Calculated properties

wurtzite AlN in P63mc, Be on Al's site next to Ca on Al's site, charge -1, spin 1/2, about C1 symmetry; HSE06 hybrid DFT; net spin on all the Al atoms 0.01 electrons; net spin on all the Be atoms -0.01 electrons; net spin on all the Ca atoms 0.05 electrons; net spin on all the N atoms 0.95 electrons
HfZrO4 in Pc, Al on Zr's site next to Sc on Hf's site, polar orthorhombic phase, Hf and Zr in alternate (001) planes, charge -1, spin 1/2, about C1 symmetry; HSE06 hybrid DFT (remark: this charge is never the stable one); net spin on all the Al atoms -0.01 electrons; net spin on all the Hf atoms 0.00 electrons; net spin on all the O atoms 1.03 electrons; net spin on all the Sc atoms -0.01 electrons; net spin on all the Zr atoms -0.01 electrons